Relaxed structures from a DFT study of these cases, among others:
- a bilayer of GaSe-type In2SSe (Se-In-In-S from the bottom) on GaSe-type In2SSe (S-In-In-Se from the bottom) in AbbA BaaB stacking; sites lettered from the bottom, anions in capitals
- a bilayer of GaSe-type In2SSe (Se-In-In-S from the bottom) on GaSe-type In2SSe (S-In-In-Se from the bottom) in AbbA CbbC stacking; sites lettered from the bottom, anions in capitals
- a bilayer of GaSe-type In2SSe (Se-In-In-S from the bottom) on GaSe-type In2SSe (S-In-In-Se from the bottom) midway between AbbA BaaB and AbbA CbbC stacking; sites lettered from the bottom, anions in capitals
- a bilayer of GaSe-type In2SSe (Se-In-In-S from the bottom) on GaSe-type In2SSe (S-In-In-Se from the bottom) in AbbA AccA stacking; sites lettered from the bottom, anions in capitals
- a bilayer of GaSe-type In2SSe (Se-In-In-S from the bottom) on GaSe-type In2SSe (S-In-In-Se from the bottom) sliding from AbbA BaaB to AbbA CbbC stacking; sites lettered from the bottom, anions in capitals
- a bilayer of GaSe-type In2SSe (Se-In-In-S from the bottom) on GaSe-type In2SSe (S-In-In-Se from the bottom) with its upper layer shifted 1/6 of the cell's long diagonal from AbbA AccA stacking; sites lettered from the bottom, anions in capitals
- a bilayer of GaSe-type In2SSe (Se-In-In-S from the bottom) on GaSe-type In2SSe (S-In-In-Se from the bottom) with its upper layer shifted 5/12 of the cell's long diagonal from AbbA AccA stacking; sites lettered from the bottom, anions in capitals
- a bilayer of GaSe-type In2SSe (Se-In-In-S from the bottom) on GaSe-type In2SSe (S-In-In-Se from the bottom) with its upper layer shifted 7/12 of the cell's long diagonal from AbbA AccA stacking; sites lettered from the bottom, anions in capitals

They can include metastable forms, forms that only their symmetry keeps from distorting, and reference structures, such as a clean host or a free molecule. Many lattices were held, and may come from another functional.

A free-standing sheet (4 In, 2 S and 2 Se atoms), relaxed in r2SCAN+rVV10:
8
Lattice="3.4033 -1.9649 0 3.4033 1.9649 0 0 0 28" pbc="T T F"
S 0 0 6.822
In 2.269 0 7.963
In 2.269 0 10.753
Se 0 0 12.076
Se 0 0 15.924
In 4.538 0 17.247
In 4.538 0 20.037
S 0 0 21.178

A free-standing sheet (4 In, 2 S and 2 Se atoms), relaxed in r2SCAN+rVV10 with the layers' lateral shift held:
8
Lattice="3.4033 -1.9649 0 3.4033 1.9649 0 0 0 28" pbc="T T F"
S 0.021 0 6.97
In 2.291 0 8.111
In 2.249 0 10.901
Se 6.783 0 12.223
Se 1.158 0 15.777
In 5.691 0 17.099
In 5.65 0 19.889
S 1.113 0 21.03

A free-standing sheet (4 In, 2 S and 2 Se atoms), relaxed in r2SCAN+rVV10:
8
Lattice="3.4033 -1.9649 0 3.4033 1.9649 0 0 0 28" pbc="T T F"
S 0 0 7.158
In 2.269 0 8.298
In 2.269 0 11.089
Se 0 0 12.41
Se 2.269 0 15.59
In 0 0 16.911
In 0 0 19.702
S 2.269 0 20.842

A free-standing sheet (4 In, 2 S and 2 Se atoms), relaxed in r2SCAN+rVV10 with the layers' lateral shift held:
8
Lattice="3.4033 -1.9649 0 3.4033 1.9649 0 0 0 28" pbc="T T F"
S 6.795 0 7.128
In 2.257 0 8.269
In 2.28 0 11.059
Se 0.012 0 12.38
Se 2.825 0 15.62
In 0.556 0 16.941
In 0.579 0 19.731
S 2.847 0 20.872

A free-standing sheet (4 In, 2 S and 2 Se atoms), relaxed in r2SCAN+rVV10 with the layers' lateral shift held:
8
Lattice="3.4033 -1.9649 0 3.4033 1.9649 0 0 0 28" pbc="T T F"
S 6.802 0 7.104
In 2.264 0 8.245
In 2.274 0 11.035
Se 0.003 0 12.357
Se 3.4 0 15.643
In 1.129 0 16.965
In 1.139 0 19.755
S 3.408 0 20.896

A free-standing sheet (4 In, 2 S and 2 Se atoms), relaxed in r2SCAN+rVV10 with the layers' lateral shift held:
8
Lattice="3.4033 -1.9649 0 3.4033 1.9649 0 0 0 28" pbc="T T F"
S 0.007 0 7.138
In 2.275 0 8.278
In 2.264 0 11.068
Se 6.798 0 12.39
Se 3.979 0 15.61
In 1.706 0 16.932
In 1.695 0 19.722
S 3.964 0 20.862

A free-standing sheet (4 In, 2 S and 2 Se atoms), relaxed in r2SCAN+rVV10:
8
Lattice="3.4033 -1.9649 0 3.4033 1.9649 0 0 0 28" pbc="T T F"
S 0 0 7.174
In 2.269 0 8.314
In 2.269 0 11.105
Se 0 0 12.426
Se 4.538 0 15.574
In 2.269 0 16.895
In 2.269 0 19.686
S 4.538 0 20.826

A free-standing sheet (4 In, 2 S and 2 Se atoms), relaxed in r2SCAN+rVV10 with the layers' lateral shift held:
8
Lattice="3.4033 -1.9649 0 3.4033 1.9649 0 0 0 28" pbc="T T F"
S 6.789 0 6.964
In 2.251 0 8.105
In 2.284 0 10.895
Se 0.02 0 12.217
Se 5.652 0 15.783
In 3.388 0 17.105
In 3.421 0 19.895
S 5.69 0 21.036

A free-standing sheet (4 In, 2 S and 2 Se atoms), relaxed in rev-vdW-DF2:
8
Lattice="3.4269 -1.9785 0 3.4269 1.9785 0 0 0 28" pbc="T T F"
S 0 0 6.826
In 2.285 0 7.981
In 2.285 0 10.784
Se 0 0 12.128
Se 0 0 15.872
In 4.569 0 17.216
In 4.569 0 20.019
S 0 0 21.174

A free-standing sheet (4 In, 2 S and 2 Se atoms), relaxed in rev-vdW-DF2 with the layers' lateral shift held:
8
Lattice="3.4269 -1.9785 0 3.4269 1.9785 0 0 0 28" pbc="T T F"
S 0.024 0 6.969
In 2.309 0 8.124
In 2.263 0 10.928
Se 6.827 0 12.272
Se 1.169 0 15.728
In 5.733 0 17.072
In 5.687 0 19.876
S 1.118 0 21.031

A free-standing sheet (4 In, 2 S and 2 Se atoms), relaxed in rev-vdW-DF2:
8
Lattice="3.4269 -1.9785 0 3.4269 1.9785 0 0 0 28" pbc="T T F"
S 0 0 7.149
In 2.285 0 8.304
In 2.285 0 11.11
Se 0 0 12.454
Se 2.285 0 15.546
In 0 0 16.89
In 0 0 19.696
S 2.285 0 20.851

A free-standing sheet (4 In, 2 S and 2 Se atoms), relaxed in rev-vdW-DF2 with the layers' lateral shift held:
8
Lattice="3.4269 -1.9785 0 3.4269 1.9785 0 0 0 28" pbc="T T F"
S 6.841 0 7.125
In 2.272 0 8.28
In 2.297 0 11.085
Se 0.013 0 12.429
Se 2.843 0 15.571
In 0.559 0 16.915
In 0.584 0 19.72
S 2.868 0 20.875

A free-standing sheet (4 In, 2 S and 2 Se atoms), relaxed in rev-vdW-DF2 with the layers' lateral shift held:
8
Lattice="3.4269 -1.9785 0 3.4269 1.9785 0 0 0 28" pbc="T T F"
S 6.852 0 7.109
In 2.282 0 8.264
In 2.288 0 11.069
Se 0.001 0 12.412
Se 3.426 0 15.588
In 1.139 0 16.931
In 1.145 0 19.736
S 3.429 0 20.891

A free-standing sheet (4 In, 2 S and 2 Se atoms), relaxed in rev-vdW-DF2 with the layers' lateral shift held:
8
Lattice="3.4269 -1.9785 0 3.4269 1.9785 0 0 0 28" pbc="T T F"
S 0.01 0 7.148
In 2.294 0 8.302
In 2.277 0 11.108
Se 6.842 0 12.451
Se 4.01 0 15.549
In 1.721 0 16.892
In 1.704 0 19.698
S 3.988 0 20.852

A free-standing sheet (4 In, 2 S and 2 Se atoms), relaxed in rev-vdW-DF2:
8
Lattice="3.4269 -1.9785 0 3.4269 1.9785 0 0 0 28" pbc="T T F"
S 0 0 7.192
In 2.285 0 8.347
In 2.285 0 11.153
Se 0 0 12.496
Se 4.569 0 15.504
In 2.285 0 16.847
In 2.285 0 19.653
S 4.569 0 20.808

A free-standing sheet (4 In, 2 S and 2 Se atoms), relaxed in rev-vdW-DF2 with the layers' lateral shift held:
8
Lattice="3.4269 -1.9785 0 3.4269 1.9785 0 0 0 28" pbc="T T F"
S 6.832 0 6.97
In 2.263 0 8.125
In 2.303 0 10.93
Se 0.025 0 12.274
Se 5.687 0 15.726
In 3.408 0 17.07
In 3.449 0 19.875
S 5.733 0 21.03

A free-standing sheet (4 In, 2 S and 2 Se atoms), relaxed in optB86b-vdW:
8
Lattice="3.4162 -1.9723 0 3.4162 1.9723 0 0 0 28" pbc="T T F"
S 0 0 6.821
In 2.277 0 7.982
In 2.277 0 10.78
Se 0 0 12.129
Se 0 0 15.871
In 4.555 0 17.22
In 4.555 0 20.018
S 0 0 21.179

A free-standing sheet (4 In, 2 S and 2 Se atoms), relaxed in optB86b-vdW with the layers' lateral shift held:
8
Lattice="3.4162 -1.9723 0 3.4162 1.9723 0 0 0 28" pbc="T T F"
S 0.025 0 6.967
In 2.303 0 8.127
In 2.254 0 10.926
Se 6.804 0 12.276
Se 1.167 0 15.724
In 5.717 0 17.074
In 5.668 0 19.873
S 1.113 0 21.033

A free-standing sheet (4 In, 2 S and 2 Se atoms), relaxed in optB86b-vdW:
8
Lattice="3.4162 -1.9723 0 3.4162 1.9723 0 0 0 28" pbc="T T F"
S 0 0 7.144
In 2.277 0 8.305
In 2.277 0 11.105
Se 0 0 12.454
Se 2.277 0 15.546
In 0 0 16.895
In 0 0 19.695
S 2.277 0 20.856

A free-standing sheet (4 In, 2 S and 2 Se atoms), relaxed in optB86b-vdW with the layers' lateral shift held:
8
Lattice="3.4162 -1.9723 0 3.4162 1.9723 0 0 0 28" pbc="T T F"
S 6.82 0 7.121
In 2.265 0 8.282
In 2.289 0 11.081
Se 0.013 0 12.43
Se 2.834 0 15.57
In 0.557 0 16.919
In 0.582 0 19.718
S 2.859 0 20.879

A free-standing sheet (4 In, 2 S and 2 Se atoms), relaxed in optB86b-vdW with the layers' lateral shift held:
8
Lattice="3.4162 -1.9723 0 3.4162 1.9723 0 0 0 28" pbc="T T F"
S 6.83 0 7.104
In 2.276 0 8.265
In 2.28 0 11.064
Se 0.001 0 12.413
Se 3.415 0 15.587
In 1.136 0 16.936
In 1.141 0 19.735
S 3.418 0 20.896

A free-standing sheet (4 In, 2 S and 2 Se atoms), relaxed in optB86b-vdW with the layers' lateral shift held:
8
Lattice="3.4162 -1.9723 0 3.4162 1.9723 0 0 0 28" pbc="T T F"
S 0.009 0 7.137
In 2.287 0 8.298
In 2.27 0 11.097
Se 6.821 0 12.446
Se 3.997 0 15.554
In 1.715 0 16.903
In 1.699 0 19.702
S 3.976 0 20.863

A free-standing sheet (4 In, 2 S and 2 Se atoms), relaxed in optB86b-vdW:
8
Lattice="3.4162 -1.9723 0 3.4162 1.9723 0 0 0 28" pbc="T T F"
S 0 0 7.187
In 2.277 0 8.348
In 2.277 0 11.148
Se 0 0 12.496
Se 4.555 0 15.504
In 2.277 0 16.852
In 2.277 0 19.652
S 4.555 0 20.813

A free-standing sheet (4 In, 2 S and 2 Se atoms), relaxed in optB86b-vdW with the layers' lateral shift held:
8
Lattice="3.4162 -1.9723 0 3.4162 1.9723 0 0 0 28" pbc="T T F"
S 6.809 0 6.966
In 2.255 0 8.127
In 2.297 0 10.926
Se 0.026 0 12.275
Se 5.668 0 15.725
In 3.397 0 17.074
In 3.439 0 19.873
S 5.717 0 21.034

A free-standing sheet (4 In, 2 S and 2 Se atoms), relaxed in LDA:
8
Lattice="3.3578 -1.9386 0 3.3578 1.9386 0 0 0 28" pbc="T T F"
S 0 0 6.951
In 2.239 0 8.095
In 2.239 0 10.839
Se 0 0 12.166
Se 0 0 15.834
In 4.477 0 17.161
In 4.477 0 19.905
S 0 0 21.049

A free-standing sheet (4 In, 2 S and 2 Se atoms), relaxed in LDA with the layers' lateral shift held:
8
Lattice="3.3578 -1.9386 0 3.3578 1.9386 0 0 0 28" pbc="T T F"
S 0.016 0 7.1
In 2.255 0 8.244
In 2.224 0 10.988
Se 6.698 0 12.316
Se 1.137 0 15.684
In 5.611 0 17.012
In 5.58 0 19.756
S 1.103 0 20.9

A free-standing sheet (4 In, 2 S and 2 Se atoms), relaxed in LDA:
8
Lattice="3.3578 -1.9386 0 3.3578 1.9386 0 0 0 28" pbc="T T F"
S 0 0 7.295
In 2.239 0 8.438
In 2.239 0 11.183
Se 0 0 12.512
Se 2.239 0 15.488
In 0 0 16.817
In 0 0 19.562
S 2.239 0 20.705

A free-standing sheet (4 In, 2 S and 2 Se atoms), relaxed in LDA with the layers' lateral shift held:
8
Lattice="3.3578 -1.9386 0 3.3578 1.9386 0 0 0 28" pbc="T T F"
S 6.706 0 7.275
In 2.229 0 8.419
In 2.248 0 11.164
Se 0.01 0 12.492
Se 2.788 0 15.508
In 0.55 0 16.836
In 0.57 0 19.581
S 2.808 0 20.725

A free-standing sheet (4 In, 2 S and 2 Se atoms), relaxed in LDA with the layers' lateral shift held:
8
Lattice="3.3578 -1.9386 0 3.3578 1.9386 0 0 0 28" pbc="T T F"
S 6.712 0 7.257
In 2.235 0 8.401
In 2.243 0 11.146
Se 0.002 0 12.474
Se 3.355 0 15.526
In 1.115 0 16.854
In 1.123 0 19.599
S 3.361 0 20.743

A free-standing sheet (4 In, 2 S and 2 Se atoms), relaxed in LDA with the layers' lateral shift held:
8
Lattice="3.3578 -1.9386 0 3.3578 1.9386 0 0 0 28" pbc="T T F"
S 0.007 0 7.295
In 2.245 0 8.439
In 2.234 0 11.184
Se 6.707 0 12.512
Se 3.926 0 15.488
In 1.683 0 16.816
In 1.672 0 19.561
S 3.911 0 20.705

A free-standing sheet (4 In, 2 S and 2 Se atoms), relaxed in LDA:
8
Lattice="3.3578 -1.9386 0 3.3578 1.9386 0 0 0 28" pbc="T T F"
S 0 0 7.357
In 2.239 0 8.5
In 2.239 0 11.245
Se 0 0 12.573
Se 4.477 0 15.427
In 2.239 0 16.755
In 2.239 0 19.5
S 4.477 0 20.643

A free-standing sheet (4 In, 2 S and 2 Se atoms), relaxed in LDA with the layers' lateral shift held:
8
Lattice="3.3578 -1.9386 0 3.3578 1.9386 0 0 0 28" pbc="T T F"
S 6.703 0 7.095
In 2.226 0 8.239
In 2.249 0 10.983
Se 0.015 0 12.311
Se 5.582 0 15.689
In 3.347 0 17.017
In 3.37 0 19.761
S 5.609 0 20.905

A free-standing sheet (4 In, 2 S and 2 Se atoms), relaxed in r2SCAN+rVV10 with the layers' lateral shift held:
8
Lattice="3.4033 -1.9649 0 3.4033 1.9649 0 0 0 28" pbc="T T F"
S 3.4 1.944 7.048
In 2.266 -0.022 8.188
In 2.272 0.019 10.978
Se 3.406 -1.941 12.3
Se 3.401 0.468 15.7
In 1.131 0.472 17.022
In 1.137 0.513 19.812
S 3.406 0.512 20.952
